[SCAN] NaCl-type SnTe, chromium atom occupying a tin lattice site (Cr_{Sn}), 1 in 16: total spin moment per cell = 4 μB, maximum spin magnetic moment on a single atom = 4.019 μB
[DFT (PBEsol)] Cd2HgSe3 in R3, gold atom occupying a cadmium lattice site (Au_{Cd}) (site 1 of 2), 1 in 8 (remark: doubtful): total spin moment per cell = 0.490 μB, maximum spin magnetic moment on a single atom = 0.089 μB
[GAM] Rh3Ni in Pm-3m, silver atom occupying a nickel lattice site (Ag_{Ni}), 1 in 8 (remark: doubtful): total spin moment per cell = 20.88 μB
[DFT (r2SCAN)] Ti3MoCo2Si3 in Amm2, manganese atom occupying a titanium lattice site (Mn_{Ti}) (site 2 of 2), 1 in 12 (remark: doubtful): total spin moment per cell = 2.518 μB
[DFT (r2SCAN)] Ta2Ru3Si2 in R3m, neutral silicon on the ruthenium site (Si_{Ru}) (site 1 of 3), 28-atom cell (remark: doubtful: the moment doesn't fit the electron count, so bands are partly filled on this k-mesh): total spin moment per cell = 0.759 μB, maximum spin magnetic moment on a single atom = 0.069 μB
[DFT (LDA)] ordered RbCuS0.5Te0.5 in Amm2, nitrogen atom occupying a sulfur lattice site (N_{S}), 1 in 6: total spin moment per cell = 1 μB, maximum spin magnetic moment on a single atom = 0.674 μB
[DFT (r2SCAN)] ordered GaAs0.875Sb0.125 in Pm, iron atom occupying a gallium lattice site (Fe_{Ga}) (site 3 of 8), 1 in 16: total spin moment per cell = 4.989 μB, maximum spin magnetic moment on a single atom = 3.595 μB
[N12] InAl5P5Sb in Cm, germanium atom occupying a phosphorus lattice site (Ge_{P}) (site 2 of 5), 1 in 15 (remark: doubtful): total spin moment per cell = 0.202 μB, maximum spin magnetic moment on a single atom = 0.030 μB
[WC] monoclinic InVO4 in C2/m, Cu substituting for In (site 1 of 2), 1 in 4: total spin moment per cell = 2 μB, maximum spin magnetic moment on a single atom = 0.817 μB
[r2SCAN+D3(BJ)] Cd2HgS2Se in Imm2, P substituting for Se, 1 in 5 (remark: doubtful: the moment doesn't fit the electron count, so bands are partly filled on this k-mesh): total spin moment per cell = 0.852 μB, maximum spin magnetic moment on a single atom = 0.185 μB
[DFT (PBEsol)] HgZn5Te6 in P-4m2, neutral vacant zinc site (Va_{Zn}) (site 2 of 3), 24-atom cell (remark: doubtful: the moment doesn't fit the electron count, so bands are partly filled on this k-mesh): total spin moment per cell = 0.555 μB, maximum spin magnetic moment on a single atom = 0.066 μB
[MS1] MgCd2SnO4 in Amm2, neutral native magnesium interstitial (Mg_{i}), 32-atom cell (remark: doubtful): total spin moment per cell = 0.222 μB, maximum spin magnetic moment on a single atom = 0.051 μB
[DFT (LDA)] Mg3Cd5Te8 in Pm, neutral Mg vacancy (site 3 of 3), 32-atom cell (remark: doubtful: the moment doesn't fit the electron count, so bands are partly filled on this k-mesh): total spin moment per cell = 1.828 μB, maximum spin magnetic moment on a single atom = 0.488 μB
[DFT (r2SCAN)] Ni3In in P63/mmc, Pt substituting for Ni, 1 in 18 (remark: doubtful): total spin moment per cell = 4.713 μB
[DFT (r2SCAN)] CaBi2ZrO6 in R3, tin atom occupying a bismuth lattice site (Sn_{Bi}) (site 2 of 2), 1 in 8: total spin moment per cell = 1 μB, maximum spin magnetic moment on a single atom = 0.196 μB
[DFT (PBEsol)] Na2Li2RuO4 in C2/m, nickel atom occupying a lithium lattice site (Ni_{Li}), 1 in 6 (remark: not the ground state; doubtful: the cell isn't fully relaxed): total spin moment per cell = 7 μB, maximum spin magnetic moment on a single atom = 1.208 μB
[rVV10] TaOCl2Br in C2/m, neutral Br vacancy, 30-atom cell: total spin moment per cell = 1 μB, maximum spin magnetic moment on a single atom = 0.193 μB
[DFT (PBEsol)] zinc blende MgSe, germanium atom occupying a selenium lattice site (Ge_{Se}), 1 in 27: total spin moment per cell = 2 μB, maximum spin magnetic moment on a single atom = 0.693 μB
[TASK] Ga5Al3TeSe7 in P3m1, Sb substituting for Se (site 4 of 7), 3.57% Sb (remark: doubtful: the moment doesn't fit the electron count, so bands are partly filled on this k-mesh): total spin moment per cell = 0.778 μB, maximum spin magnetic moment on a single atom = 0.119 μB
[rev-vdW-DF2] ordered AlP0.4Sb0.6 in Imm2, neutral vacant antimony site (Va_{Sb}) (site 1 of 2), 30-atom cell: total spin moment per cell = 0.968 μB, maximum spin magnetic moment on a single atom = 0.093 μB
[r2SCAN+rVV10] kesterite-type Cu2ZnGeTe4, cobalt atom occupying a copper lattice site (Co_{Cu}) (site 2 of 2), 1 in 10 (remark: doubtful: the moment doesn't fit the electron count, so bands are partly filled on this k-mesh): total spin moment per cell = 2.121 μB, maximum spin magnetic moment on a single atom = 2.044 μB
[DFT (r2SCAN)] LiLa2FeO6 in R-3, palladium atom occupying an iron lattice site (Pd_{Fe}), 1 in 4 (remark: not the ground state): total spin moment per cell = 10 μB, maximum spin magnetic moment on a single atom = 2.450 μB
[DFT (r2SCAN)] SiC in P3m1, zinc atom occupying a silicon lattice site (Zn_{Si}) (site 4 of 5), 1 in 20 (remark: doubtful: the moment doesn't fit the electron count, so bands are partly filled on this k-mesh): total spin moment per cell = 0.915 μB, maximum spin magnetic moment on a single atom = 0.160 μB
[r2SCAN+rVV10] MgMnHfSe4 in Imma, silver atom occupying a manganese lattice site (Ag_{Mn}), 1 in 4 (remark: doubtful: the moment doesn't fit the electron count, so bands are partly filled on this k-mesh): total spin moment per cell = 5.179 μB, maximum spin magnetic moment on a single atom = 4.476 μB
[PBEsol+SOC] ordered Mg0.5Cd0.5S0.75Se0.25 in Cm, neutral vacant magnesium site (Va_{Mg}) (next to 3 S and 1 Se), 32-atom cell (remark: doubtful: the moment doesn't fit the electron count, so bands are partly filled on this k-mesh): total spin moment per cell = 1.773 μB, maximum spin magnetic moment on a single atom = 0.277 μB, magnitude of the largest atomic orbital magnetic moment = 0.024 μB
[DFT (LDA)] ordered Sc0.5Ga0.125Al0.375N in Cm, silicon atom occupying a nitrogen lattice site (Si_{N}) (site 6 of 8), 1 in 24: total spin moment per cell = 0.929 μB, maximum spin magnetic moment on a single atom = 0.159 μB
[TASK] Na3TlI4 in Cmmm, Te substituting for I (next to 5 Na and 1 Tl), 6.25% Te: total spin moment per cell = 0.984 μB, maximum spin magnetic moment on a single atom = 0.354 μB
[DFT (r2SCAN)] zinc-blende HgSe in F-43m, Sn substituting for Se, 12.5% Sn (remark: doubtful): total spin moment per cell = 0.312 μB, maximum spin magnetic moment on a single atom = 0.060 μB
[hybrid DFT (HSE06)] MnWN2 in P63/mmc, neutral vacant tungsten site (Va_{W}), 32-atom cell (remark: doubtful): total spin moment per cell = 34.01 μB
[r2SCAN+D3(BJ)] Ba2SiS4 in Ama2, Sb substituting for Si, 1 in 4: total spin moment per cell = 1 μB, maximum spin magnetic moment on a single atom = 0.242 μB
[DFT (PBEsol)] In6AlP5Sb2 in R3m, neutral P vacancy (site 5 of 5), 42-atom cell (remark: doubtful): total spin moment per cell = 0.339 μB, maximum spin magnetic moment on a single atom = 0.049 μB
[optB88-vdW] CsIO3 in Pmn21, nitrogen atom occupying an oxygen lattice site (N_{O}) (5-fold site), 1 in 18: total spin moment per cell = 1 μB, maximum spin magnetic moment on a single atom = 0.859 μB